rhombohedral CaHf2TiRu4 [R-3m]
functional: DFT (r2SCAN)
computed E_gap: 0.00 eV

HfSe2I2 [C2/m]
functional: r²SCAN+rVV10
computed E_gap: 1.51 eV